Calculated properties

r²SCAN predicts that orthorhombic HgAgSI in #26 has an E_f of -0.29 eV atom⁻¹.
r²SCAN+U predicts that CuTiF6 in P21/c has an E_f of -2.85 eV atom⁻¹.
r²SCAN predicts that orthorhombic Sn6NiLu2 in #65 has an E_f of -0.39 eV atom⁻¹.
r²SCAN+rVV10 gives orthorhombic SnAg2RaTe4 in #20 an E_f of -0.62 eV atom⁻¹.
r²SCAN predicts that U2AlC2 in R-3m has an E_f of -0.27 eV atom⁻¹.
r²SCAN+rVV10 gives orthorhombic Ba2Tb2C5N10 in #63 an E_f of -0.92 eV atom⁻¹.
r²SCAN+rVV10 predicts that monoclinic Ni2CuCl6 in #12 has an E_f of -1.00 eV atom⁻¹.
GGA-PBE predicts that tetragonal Ga2BaSe4 in #125 has an E_f of -1.10 eV atom⁻¹.
GGA-PBE predicts that trigonal Fe2O3 in #152 has an E_f of -1.25 eV atom⁻¹. Measurements on Fe2O3 (hematite, R-3c) find a formation enthalpy of -196.5 kcal/mol (298 K).
r²SCAN gives orthorhombic MnIO3F in #62 an E_f of -1.24 eV atom⁻¹.
r²SCANh predicts that orthorhombic Li3NaO2 in #72 has an E_f of -1.76 eV atom⁻¹.
r²SCAN predicts that tetragonal MgKAs in #129 has an E_f of -0.86 eV atom⁻¹.
GGA-PBEsol predicts that orthorhombic Cu4AsTe3 in #35 has an E_f of 0.01 eV atom⁻¹.
r²SCAN+rVV10 predicts that cubic SnRhTa in #216 has an E_f of -0.52 eV atom⁻¹.
r²SCAN+U gives Ce2Yb7O10 in P2/m an E_f of -3.33 eV atom⁻¹.
GGA-PBE predicts that monoclinic V2HgO6 in #12 has an E_f of -1.90 eV atom⁻¹.